Task: estimate the r2SCAN+rVV10, harmonic result for cubic cesium potassium yttrium chloride (Cs₂KYCl₆) [Fm-3m, cubic].
Answer: lowest phonon among the waves that double the cell (negative if imaginary) by r2SCAN -41 cm⁻¹, highest phonon at Γ without the LO shift by r2SCAN 297 cm⁻¹, highest phonon by r2SCAN with dispersion forces 318 cm⁻¹, frequency of the most imaginary phonon by r2SCAN with dispersion forces (negative, or 0 if there is none) -43 cm⁻¹, frequency of the lowest optical phonon at the zone's centre by r2SCAN with dispersion forces (negative if imaginary) -43 cm⁻¹ and frequency of the octahedra's tilt by r2SCAN with dispersion forces (negative if imaginary) -42.5 cm⁻¹